First-principles data

DFT-r2SCAN predicts that Y2ScIn3Se6 (space group C2/m) has an average volume per atom of 27.6 Å3/atom.

DFT (LDA) gives Zr2MoCu (space group Fm-3m, no. 225) an average volume per atom of 17.0 Å3/atom.

optB88-vdW gives FePt2In (space group P4/mmm, no. 123) (remark: not the ground state) an average volume per atom of 16.0 Å3/atom.

DFT-r2SCAN gives AlRuPdIn (space group F-43m, no. 216) an average volume per atom of 15.3 Å3/atom.